When neutral Fe(Cl) (1-fold site) in FeCl4 [Cmmm, no. 65] (30-atom supercell, Cl-rich conditions) is calculated with rVV10 (remark: doubtful), the E_form is 4.8 eV.
When neutral Co(Nb) in NbCoAs [Pnma, no. 62] (24-site supercell, all Δμ = 0 relative to the elemental phases) is calculated with PBEsol, the E_form is 1.7 eV.
We ran MACE-MPA-0 (machine-learned potential) on WCo4Al [P-3m1] and found that its formation energy is -0.1 eV atom⁻¹.
We ran r2SCAN on ScPdSi [P-6m2, no. 187] and found that its atomic volume is 17 Å3/atom.
We ran r2SCAN on neutral v(Rh) (site 1 of 2) in HfRh6Ga [P4/mmm, no. 123] (32-atom supercell) and found that its average outward movement of the atoms coordinating the defect site is -0.019 Å and its maximum host-atom displacement is 0.047 Å.
When Hf2ZrRhAu2Al3 [Amm2, no. 38] is calculated with LDA (remark: doubtful: it includes the strain energy of another functional's geometry), the formation energy is -0.8 eV atom⁻¹.
We ran PBEsol on Mn2FePdCoNi [I4mm, no. 107] and found that its atomic volume is 12 Å3/atom.
We ran EV93 on Ca2PdPtO6 [P312, no. 149] (remark: doubtful) and found that its conduction-band effective mass is 1.81 mₑ.
When Bi substituting for Te (5-fold site) in FeCr2Te4 [C2/m] (1 in 16) is calculated with r2SCAN (remark: doubtful), the ΔE_sub is 1.0 eV.
We ran SCAN+rVV10 on neutral Sn(S) (site 4 of 4) in TiSnPt2S8 [P2/m, no. 10] (24-atom supercell) (remark: doubtful: the moment doesn't fit the electron count, so bands are partly filled on this k-mesh) and found that its calculated energy separation between the highest filled and lowest empty states is 0.000 eV.
When the (010) surface of NiYb [Pnma] (11.7 Å film) is calculated with BEEF-vdW (remark: doubtful: it includes the strain energy of another functional's geometry), the surface energy γ is 1.1 J/m2.
We ran r2SCAN+D3(BJ) on BaSrTl4O4 [P2/m] and found that its conduction-band effective mass is 0.32 mₑ.
When a (100)-oriented VRh2Ga surface [I4/mmm, no. 139] (d_slab = 3.9 Å) is calculated with SOGGA (remark: doubtful: it includes the strain energy of another functional's geometry), the surface energy γ is 2.5 J/m2.
We ran PBEsol on Co(Os) in GdOs2Si2 [I4/mmm, no. 139] (1 out of 10) and found that its average DOS within approximately ±0.4 eV of the Fermi level is 0.579 states/eV per atom, its spin polarization near the Fermi level is -8.11 %, its net spin magnetization integrated over the cell is 35.18 Bohr magnetons and its largest single-site spin moment (m_max) is 7.005 Bohr magnetons.
When a (001)-oriented Y6Rh5Ga surface [Immm, no. 71] (d_slab = 21.7 Å) is calculated with N12 (remark: doubtful: it includes the strain energy of another functional's geometry), the surface energy γ is 1.4 J/m2.
We ran optB88-vdW on neutral Se(i) in CaMg5Se6 [C2/m, no. 12] (36-site supercell, all Δμ = 0 relative to the elemental phases) (remark: doubtful: it includes the strain energy of another functional's geometry) and found that its E_form is 2.0 eV.
We ran r2SCAN+SOC on a (001)-oriented Sc2SiSe surface [Cmcm, no. 63] (d_slab = 7.4 Å) and found that its vacuum work function is 3.4 eV.
When the (11-20) surface of SrRuNiO6 [P312] (5.0 Å film) is calculated with LDA+SOC (remark: doubtful: it includes the strain energy of another functional's geometry), the surface energy γ is 1.0 J/m2.
We ran r2SCAN on SrIr [Pnma] and found that its average DOS within approximately ±0.4 eV of the Fermi level is 0.505 states/eV per atom.
We ran HISS on a (100)-oriented LaYS3 surface [P21/m, no. 11] (d_slab = 15.6 Å) and found that its calculated minimum direct energy gap is 2.335 eV.
When a (100)-oriented Cu2GeSeTe2 surface [Imm2, no. 44] (d_slab = 8.5 Å) is calculated with TM, the vacuum work function is 5.0 eV.
When the (110) surface of Fe5Pt4Pd [P2/m] (9.2 Å film) is calculated with r2SCAN (remark: doubtful: the cells may differ in a second way, such as a distortion that only some of them made, so their differences needn't come from the stated change), the magnetic moment is 1.8 μB/atom.
When neutral C(i) in In3Sn [Pm-3m, no. 221] (32-atom supercell, In-rich conditions) is calculated with HSE06 (remark: doubtful: it includes the strain energy of another functional's geometry), the E_form is 2.9 eV.
We ran PBEsol+D3 on neutral v(Cl) (next to 3 Cd) in a sheet of MgCd2Cl6 (27-atom supercell) (remark: doubtful) and found that its vacuum work function is 5.2 eV.
When a neutral N interstitial in Al6NAsSb4 [C2] (36-atom cell) is calculated with PBEsol, the average DOS within approximately ±0.4 eV of the Fermi level is 0.203 states/eV per atom.
We ran SOGGA11 on Rh3Pt5 [I4/mmm] and found that its average DOS within approximately ±0.4 eV of the Fermi level is 1.598 states/eV per atom.
We ran HSE06 on Be2Ru [P63/mmc] and found that its average DOS within approximately ±0.4 eV of the Fermi level is 0.462 states/eV per atom.
When neutral Se(P) in Zn4P6N12Se [I-43m, no. 217] (46-atom supercell) is calculated with r2SCAN+D3(BJ)-ATM, the net spin magnetization integrated over the cell is 1 Bohr magnetons and the largest single-site spin moment (m_max) is 0.145 Bohr magnetons.
We ran PET-MAD-S 1.6 (machine-learned potential) on AlBN2 [P3m1, no. 156] and found that its atomic volume is 8 Å3/atom.
We ran BEEF-vdW on Sc10HfZrAg8 [I4/mmm, no. 139] and found that its calculated energy gap is 0.0 eV.
We ran rev-vdW-DF2 on Zr2TaSeS4Te [Cm, no. 8] (remark: doubtful: it includes the strain energy of another functional's geometry) and found that its formation energy is -1.4 eV atom⁻¹.
When Sb(Te) (site 2 of 4) in Cd5Hg3Se2Te6 [Pmm2, no. 25] (1 out of 12) is calculated with PBEsol, the ΔE_sub is 1.3 eV.